r²SCAN+rVV10 gives Cu₄HfTe₄ (I4̄2m) a per-atom electron population of the occupied Cu(3d) states of 9.8, a mean energy of the filled copper 3d states measured from the valence band edge of -2.46 eV, a per-atom electron population of the occupied Hf(5d) states of 3.2, a mean energy of the filled hafnium 5d states measured from the valence band edge of -2.88 eV, a per-atom electron population of the occupied Te(5s) states of 1.8 and a mean energy of the filled tellurium 5s states measured from the valence band edge of -11.67 eV.